At the DFT-r2SCAN level, Ca12AgZn6 (Im-3, #204) shows an electric field gradient asymmetry η at the zinc nucleus of 0.90, an absolute value of eQV_zz/h at the zinc nucleus of 9.28 MHz and a highest NQR transition frequency for Zn of 2.50 MHz. According to DFT-r2SCAN, LaCuAuSn2 (P4/nmm) has an electric field gradient asymmetry η at the gold nucleus of 0.00, an absolute value of eQV_zz/h at the gold nucleus of 137 MHz and a highest NQR transition frequency for Au of 68.4 MHz. According to DFT-r2SCAN, Sr2Pt6SnSi (C2/m) has an electric field gradient asymmetry η at the silicon nucleus of 0.08. According to DFT-r2SCAN, LaYSc4 (Cmcm, #63) has an electric field gradient asymmetry η at the lanthanum nucleus of 0.07. At the DFT-r2SCAN level, Ir5Pd (Cmmm, #65) shows an electric field gradient asymmetry η at the palladium nucleus of 0.32. According to DFT-r2SCAN, La2Ru3Ir (R-3m, #166) has an electric field gradient asymmetry η at the ruthenium nucleus of 0.17. According to DFT-r2SCAN, Pt8Ga2Ge (C2/m, #12) has an electric field gradient asymmetry η at the germanium nucleus of 0.13. According to r2SCAN+rVV10, In2HfS3 (P21/m, #11) has an electric field gradient asymmetry η at the hafnium nucleus of 0.68. At the DFT-r2SCAN level, KBiHg2F8 (Pmmm, #47) shows an electric field gradient asymmetry η at the bismuth nucleus of 0.33. At the DFT-r2SCAN level, SrCaAu2Ge2 (P-3m1) shows an electric field gradient asymmetry η at the gold nucleus of 0.00, an absolute value of eQV_zz/h at the gold nucleus of 442 MHz, a highest NQR transition frequency for Au of 221 MHz, an electric field gradient V_zz at Ge of 1.96 ×10²¹ V/m² and an absolute value of eQV_zz/h at the germanium nucleus of 9.28 MHz. At the DFT-r2SCAN level, Pd3AgAu3 (P63/m, #176) shows an electric field gradient asymmetry η at the palladium nucleus of 0.49. At the DFT-r2SCAN level, LaNiAuGe2 (I-4m2, #119) shows an electric field gradient asymmetry η at the gold nucleus of 0.00, an absolute value of eQV_zz/h at the gold nucleus of 15.9 MHz and a highest NQR transition frequency for Au of 7.94 MHz.